Simulation summary

compound & space group & theory & remark & energy of mixing from Tl3SbS4 and In3SbS4 in the I-43m structure [meV/atom] \\
\hline
In$_2$TlSbS$_4$ & I-42m & PET-MAD-S 1.6 (machine-learned potential) & doubtful: the cell and its end members may not have kept one structure & -1.796 \\